DFT results

Q: What does HSE06 give for a (101) surface slab of Fe6Co2N (ca. 8 Å thick, in the ordered crystal's own setting, outermost Co sites occupied by Mn)?
A: The electronic DOS in a window of about ±0.2 eV centered on the Fermi energy is 0.286 states/eV per atom, the degree of spin polarisation around EF is -15.70 % and the largest local magnetic moment (spin contribution) is 4.083 μ_B.